First-principles data

- orthorhombic zirconium copper silicide ZrCuSi (Pnma), Zn substitutional on Cu (ZnCu), 1 in every 8 substituted: r2SCAN+SOC near-Fermi-level density of states (DOS, window half-width ≈ 0.4 eV) 0.394 states/eV per atom
- tetragonal Ta3W2Fe intermetallic (P4/mmm), neutral Fe on the Ta site (FeTa) (8-fold site), relative to the pure elements, supercell of 24 atoms: MS-B86bl (remark: doubtful: it includes the strain energy of another functional's geometry) formation energy 1.4 eV
- trigonal Eu2O2S(10-11) surface (P-3m1), t_film = 5.9 Å: HISS VBM depth below vacuum 2.4 eV
- orthorhombic F4H2HfK2 (Amm2): LDA (remark: doubtful: the cell and its end members may not have kept one structure) alloy formation enthalpy from the P-62m parent compounds K2HfH6 and K2HfF6 5.966 meV atom⁻¹